Ga4Cu3PdSr2 [P-4m2]
functional: DFT (r2SCAN)
G-modulus: 26.5 GPa
Young's modulus (Y): 70.6 GPa
lateral contraction ratio ν: 0.33
calculated density: 6.55 g/cc
bulk modulus: 71.0 GPa
elastic anisotropy index Aᵁ: 1.1

GaPt6Rh [Fmmm]
functional: DFT (r2SCAN)
G-modulus: 64.4 GPa
Young's modulus (Y): 178 GPa
lateral contraction ratio ν: 0.38
calculated density: 18.6 g/cc
bulk modulus: 252 GPa
elastic anisotropy index Aᵁ: 0.81

Zr3PbO8 [I-42m]
functional: DFT (r2SCAN)
G-modulus: 46.8 GPa
Young's modulus (Y): 129 GPa
lateral contraction ratio ν: 0.38
calculated density: 7.18 g/cc
bulk modulus: 172 GPa
elastic anisotropy index Aᵁ: 6.3

La2CuPN [P21/m]
functional: DFT (r2SCAN)
G-modulus: 50.0 GPa
Young's modulus (Y): 128 GPa
lateral contraction ratio ν: 0.28
calculated density: 6.40 g/cc
bulk modulus: 96.9 GPa
elastic anisotropy index Aᵁ: 0.13

CaAs2O6 [P-31m]
functional: DFT (r2SCAN)
G-modulus: 72.7 GPa
Young's modulus (Y): 185 GPa
lateral contraction ratio ν: 0.27
calculated density: 4.59 g/cc
bulk modulus: 121 GPa
elastic anisotropy index Aᵁ: 1.3

ordered Ba0.5Ca0.5AgZn [P-3m1]
functional: DFT (r2SCAN)
G-modulus: 10.8 GPa
Young's modulus (Y): 29.8 GPa
lateral contraction ratio ν: 0.38
calculated density: 5.69 g/cc
bulk modulus: 38.6 GPa
elastic anisotropy index Aᵁ: 0.27

Ga4PtIr3La2 [P-4m2]
functional: DFT (r2SCAN)
G-modulus: 39.3 GPa
Young's modulus (Y): 108 GPa
lateral contraction ratio ν: 0.37
calculated density: 11.6 g/cc
bulk modulus: 142 GPa
elastic anisotropy index Aᵁ: 0.06

C24H30Ho2O18P6 [P-1]
functional: r2SCAN+rVV10
G-modulus: 9.3 GPa
Young's modulus (Y): 24.0 GPa
lateral contraction ratio ν: 0.29
calculated density: 2.30 g/cc
bulk modulus: 17.7 GPa
elastic anisotropy index Aᵁ: 2.5

MoNiP8 [P-31c]
functional: DFT (r2SCAN)
G-modulus: 114 GPa
Young's modulus (Y): 271 GPa
lateral contraction ratio ν: 0.19
calculated density: 4.53 g/cc
bulk modulus: 146 GPa
elastic anisotropy index Aᵁ: 0.37

alpha-BeCl2
functional: r2SCAN+rVV10
G-modulus: 8.2 GPa
Young's modulus (Y): 20.5 GPa
lateral contraction ratio ν: 0.25
calculated density: 2.04 g/cc
bulk modulus: 11.2 GPa
elastic anisotropy index Aᵁ: 3.8
measured: density = 1.899 g/cm³ (orthorhombic, 298 K)

perovskite GaLuO3
functional: DFT (r2SCAN)
G-modulus: 96.0 GPa
Young's modulus (Y): 249 GPa
lateral contraction ratio ν: 0.30
calculated density: 9.12 g/cc
bulk modulus: 207 GPa
elastic anisotropy index Aᵁ: 0.20
measured: GaLuO3 (phase not stated): density = 8.8 g/cm³

VLaSe3 [Pnma]
functional: DFT (r2SCAN)
G-modulus: 44.1 GPa
Young's modulus (Y): 111 GPa
lateral contraction ratio ν: 0.26
calculated density: 6.22 g/cc
bulk modulus: 76.0 GPa
elastic anisotropy index Aᵁ: 0.14